First-principles data

rev-vdW-DF2 gives Sb-substituted CoSi$_{2}$(111) (Si-terminated, one Si → Sb, site depth 4.5 Å) a z(Sb) − z(top atoms of clean surface) of -4.49 angstrom, a Sb displacement from the ideal lattice site of 0.05 angstrom, a minimum Sb–Co interatomic distance of 2.42 angstrom, a minimum Sb–Si interatomic distance of 2.76 angstrom, a Bader charge of the antimony atom of 0.34 e and a maximal displacement magnitude among host atoms of 0.20 angstrom.
rev-vdW-DF2 gives Sb in place of one Ir atom 4.4 Å below the Al/Ir-terminated IrAl(110) surface a z(Sb) − z(top atoms of clean surface) of -4.23 angstrom, a Sb displacement from the ideal lattice site of 0.20 angstrom, a minimum Sb–Al interatomic distance of 2.77 angstrom, a minimum Sb–Ir interatomic distance of 2.86 angstrom, a Bader charge of the antimony atom of -0.23 e and a maximal displacement magnitude among host atoms of 0.31 angstrom.
rev-vdW-DF2 predicts that Sb-substituted ZrSi$_{2}$(021) (Si-terminated, one Si → Sb, site depth 5.6 Å) (axes c < a < b) has a z(Sb) − z(top atoms of clean surface) of -5.54 angstrom, a Sb displacement from the ideal lattice site of 0.11 angstrom, a minimum Sb–Si interatomic distance of 2.63 angstrom, a minimum Sb–Zr interatomic distance of 2.78 angstrom, a Bader charge of the antimony atom of -0.75 e and a maximal displacement magnitude among host atoms of 0.47 angstrom.
rev-vdW-DF2 gives a single Sb dopant replacing a host atom 1.8 Å under the Rh(100) surface a z(Sb) − z(top atoms of clean surface) of -1.75 angstrom, a Sb displacement from the ideal lattice site of 0.08 angstrom, a minimum Sb–Rh interatomic distance of 2.68 angstrom, a Bader charge of the antimony atom of 0.82 e and a maximal displacement magnitude among host atoms of 0.10 angstrom.
rev-vdW-DF2 predicts that the Al-terminated θ-CuAl$_{2}$(001) surface with one Al atom at 2.3 Å depth replaced by Sb has a z(Sb) − z(top atoms of clean surface) of -2.16 angstrom, a Sb displacement from the ideal lattice site of 0.16 angstrom, a minimum Sb–Cu interatomic distance of 2.67 angstrom, a minimum Sb–Al interatomic distance of 2.77 angstrom, a Bader charge of the antimony atom of -0.53 e and a maximal displacement magnitude among host atoms of 0.41 angstrom.
rev-vdW-DF2 predicts that a single Sb dopant replacing a host atom 2.1 Å under the Ru(0001) surface has a z(Sb) − z(top atoms of clean surface) of -2.03 angstrom, a Sb displacement from the ideal lattice site of 0.02 angstrom, a minimum Sb–Ru interatomic distance of 2.67 angstrom, a Bader charge of the antimony atom of 0.58 e and a maximal displacement magnitude among host atoms of 0.11 angstrom.